First-principles data

orthorhombic Gd2B3C2 (Cmmm), uniaxial [001] strain of +1.5% | PBEsol | V/N 12.2 Å³/atom
orthorhombic Hf2CrMoN2 (Amm2) | HSE06 | mean density of states in a window of roughly ±0.2 eV centred on EF 0.288 states/eV per atom | largest single-site spin moment (m_max) 2.836 Bohr magnetons
cubic ScNiLiAl (F-43m) | r2SCAN | mean density of states in a window of roughly ±0.2 eV centred on EF 0.847 states/eV per atom | average electron speed at the Fermi level 2.846 10⁵ m/s | arithmetic mean of the Voigt and Reuss shear moduli 56.11 GPa | polycrystalline Young's modulus (Hill) 140.5 GPa | stiffness matrix element C11 158.5 GPa | stiffness matrix element C12 62.07 GPa
monoclinic Cd6SnS3Se4 (Cm), +2% equibiaxial strain in (001), other strain components zero | PBEsol | mean density of states in a window of roughly ±0.4 eV centred on EF 0.086 states/eV per atom | strain energy per atom 7.660 meV/atom | average in-plane stress (tensile positive) 2.972 GPa
monoclinic Pd8AgAu (P2/m) | PET-OMat-S (machine-learned potential) | arithmetic mean of the Voigt and Reuss shear moduli 40.02 GPa | polycrystalline Young's modulus (Hill) 110.2 GPa | isotropic Poisson ratio (VRH) 0.377 | longitudinal sound velocity vl (polycrystalline) 4.084 km/s | speed of sound (shear waves, polycrystal) 1.814 km/s | Debye temperature derived from elastic moduli 242.9 K
V5Mo2 (I4/mmm) | vdW-DF-C09 | mean density of states in a window of roughly ±0.2 eV centred on EF 1.234 states/eV per atom
YCr2Si2 (I4/mmm), +1% biaxial strain in the (001) plane | TM | calculated Eg 0.00 eV
Pb3Nb2O8 (R-3m) | PBEsol | CBM effective mass 1.45 m₀